optB88-vdW//r2SCAN+rVV10 predicts that SiH3Cl adsorbed on Ge(100)-(2×1), with one H on each dimer atom (1.28 nm² cell) (remark: not checked against measurements) has a molecular ΔE<sub>ads</sub> (negative for binding) of -0.33 eV. PBEsol (partly with r2SCAN force constants) + T-matrix and Boltzmann transport predicts that a Mg interstitial defect in cubic diamond (carbon) (neutral, 1e20 defects/cm³) (remark: the same calculation in r2SCAN missed its lab check; from a small supercell, whose images affect the defect strongly) has a lattice thermal conductivity at 300 K with a boundary scattering length of 20 nm of 54.9 W/(m·K), a lattice thermal conductivity at 300 K with a boundary scattering length of 100 nm of 120 W/(m·K) and a lattice thermal conductivity at 300 K with a boundary scattering length of 1000 nm of 199 W/(m·K). r2SCAN gives one added water molecule (whole or as two hydroxyls) in amorphous In-Ga oxide (In:Ga = 1:2) (at a site beside a void where it rests at charge 0 as two hydroxyls, with O bonded to Ga at 1.97 Å, In at 2.20 Å, In at 2.64 Å, and O bonded to Ga at 1.90 Å, Ga at 1.97 Å) (remark: a learned potential made the glass; not checked against measurements, and a related check on crystals missed; one site in one model) a total energy of the two-hydroxyl configuration minus that of the molecular configuration of -1.33 eV. transition-state theory on HSE06-D3(BJ)//r2SCAN+rVV10 predicts that the reaction N-H* + HfCl4 → N-HfCl3* + HCl at a full inhibitor layer of benzenethiol (bound by PhSH + NH2* → C6H5S* + NH3; 3.4 per nm²) on NH<sub>2</sub>/NH-terminated amorphous Si<sub>3</sub>N<sub>4</sub> (4.3 NH<sub>2</sub>/nm², 4.3 NH/nm²) (1.16 nm² cell, gas at 10 Pa) (remark: not checked against measurements; its edge-sharing tetrahedra may be unusually reactive; one patch of a glass that a learned potential made; the slab has a lower form; with estimated vibrations) has an Arrhenius parameter E<sub>a</sub> for the rate constant from the adsorbed state at 250 °C of 1.60 eV, a log10(k/s⁻¹) from the adsorbed state at 250 °C of -4.6, a lg(k<sub>rev</sub>/s⁻¹), T = 250 °C of 12.3 and a log10 of the reactive sticking probability at 250 °C of -16.7. B3LYP-D4/C-PCM predicts that the aqueous cleavage of the Zr-N bond of Zr(OH)3-NHZr(OH)3 (a cluster model of the oxidised surface of a nitride of Zr) by HF (3 further explicit waters, etchant at 1 mol/L, a path on which the metal first binds the new group) (remark: this method missed its lab check; rough, as its top isn't a saddle; the metal has fewer neighbors than in many solids, so may react far more easily than its film; the metal may hold too few waters; ωB97M-V's barriers on metals are below measured ones; forms with a further bridge, which can be much lower, were left out) has a Gibbs free energy at 25 °C of the upper point relative to the lower point (points taken from the ωB97M-V barrier) of 46.5 kJ/mol. r2SCAN predicts that an O atom (bonded to 2 In, 1 Ga and 1 Zn at 1.88 to 2.35 Å) in a-InGaZnO<sub>4</sub> at a low density of 5.53 g/cm³ (defect-free, quenched sample 7) (remark: such values missed their lab check; a learned potential made the glass) has an oxygen-17 quadrupolar coupling C_Q of -2.60 MHz and an EFG asymmetry parameter η of 0.75. r2SCAN predicts that Bi_Si at the extrinsic Frank partial in elemental silicon (Si) [Fd-3m] (Burgers vector 1/3⟨111⟩, line along ⟨110⟩, fault plane (111), core structure: 5/7 ring, with every atom fourfold, one defect per 15.4 Å of line) (remark: this method missed its lab check) has a defect–dislocation binding energy at E<sub>F</sub> = E<sub>V</sub> + 0.16 eV, positive for attraction of 0.78 eV and a defect–dislocation binding energy at E<sub>F</sub> = E<sub>V</sub> + 0.42 eV, positive for attraction of 0.80 eV. HSE06 predicts that a Ga vacancy with 3 added H near the amorphous Al<sub>2</sub>O<sub>3</sub>/amorphous InGa<sub>3</sub>Zn<sub>2</sub>O<sub>8</sub> interface (2.2 Å into the amorphous InGa3Zn2O8 from interface 1) (remark: one site in one model) has an integrated spin density in charge state +3 of 1 μ_B and a maximum Hirshfeld spin moment on a single atom (O), charge state +3 of 0.58 μ_B.